{"formula": "Sc₂Ba₃O₅F₂", "sg": "I4/mmm, no. 139", "xc": "HSE06", "calculated band gap [eV]": 5.56}
{"formula": "HgSe (mercury selenide)", "sg": "C2/c, no. 15", "xc": "r2SCAN+rVV10", "mean surface energy of the equilibrium shape [J/m²]": 0.29, "flatness of the equilibrium shape": 1.07, "elongation of the equilibrium shape": 1.13, "formation energy of a 5 nm particle [eV per atom]": -0.149}
{"formula": "Ag₃VS₄ (silver vanadium sulfide)", "sg": "I4̄2m, no. 121", "xc": "r2SCANh", "energy of formation [eV/atom]": -0.51}
{"formula": "Ba₂Au₁₂Ge₇ (barium gold germanide)", "sg": "P3̄, no. 147", "case": "(022̄1)-oriented surface", "xc": "r²SCAN", "remark": "perhaps lowered by a distortion", "surface energy [J/m2]": 0.59}
{"formula": "Zr₂₃Sn₈RuO₆₄ (zirconium tin ruthenium oxide)", "sg": "P4̄2m, no. 111", "xc": "r²SCAN", "net moment [μB/atom]": 0.00}
{"formula": "Co8Ir15Zn9", "sg": "P3m1", "case": "(0001) surface", "xc": "PET-MAD", "adsorption energy of whole N2 by a learned potential, which relaxed the structures [eV]": -0.26}
{"formula": "Y₂ScS₄ (yttrium scandium sulfide)", "sg": "I4/mmm, no. 139", "xc": "r²SCAN", "net moment [μB/atom]": 0.00}
{"formula": "Ge₃Ir₂Te₃", "sg": "R3̄, no. 148", "xc": "r2SCAN+rVV10", "shear modulus [GPa]": 71, "Young's modulus [GPa]": 176}
{"formula": "Sr2Ir5Ga2", "sg": "R-3m", "case": "(10-17) surface", "xc": "r²SCAN", "work function [eV]": 3.58}
{"formula": "Cu2Mo4O13", "sg": "P2/c", "xc": "HSE06", "calculated band gap [eV]": 2.07}
{"formula": "ThFe₂B₂ (thorium iron boride)", "sg": "Fddd, no. 70", "case": "(110)-oriented surface, nonmagnetic calculation", "xc": "r²SCAN", "work function [eV]": 4.30}
{"formula": "CuReO₄ (copper rhenium oxide)", "sg": "P2₁/c, no. 14", "case": "(001)-oriented surface", "xc": "r2SCAN+U", "surface energy [J/m2]": 0.12}